Computed values

| compound | space group | system | method | remark | solute–vacancy binding energy (positive = attractive) [eV] |
|---|---|---|---|---|---|
| Ru2Al3 | I4/mmm | zirconium diffusion by exchange with a vacancy, on the Al sublattice, in a pair with one Al vacancy | RPBE on r2SCAN geometries | not checked against measurements; a lower, disordered structure isn't counted | 0.02 |
| NbC (niobium(IV) carbide) | Fm-3m | chromium diffusion by exchange with a vacancy, on the Nb sublattice, in a pair with one Nb vacancy | optB86b-vdW on r2SCAN geometries | not checked against measurements | 0.08 |
| Nb2N | P-31m | Zn migration by the vacancy mechanism, on Nb's site, paired with a vacancy of Nb | optB86b-vdW on r2SCAN geometries | not checked against measurements | 0.17 |
| MoSi2 (moly disilicide) | I4/mmm | rhodium diffusion by exchange with a vacancy, begun from Rh on an Si site and an Si vacancy, lowest pair configuration with Rh relocated to an Mo site | r²SCAN | not checked against measurements; may not be converged with the cell's size; the host rearranges differently round the pair and the lone vacancy | 1.08 |